Calculated properties

At the transition-state theory on r2SCAN+rVV10 level, H2 adsorbed on amorphous SiO2 with 4.1 OH per nm², carrying the product of O-H* + Mo(C6H6)2 → O-Mo(C6H6)(C6H6·H)* (1.45 nm² cell, gas at 10 Pa) (remark: not checked against measurements; one patch of a glass that a learned potential made; the precursor's own reaction is doubtful; the slab has a lower form) shows a log10 of the equilibrium fractional coverage by the intact molecule at 250 °C, ignoring reactions of -8.0.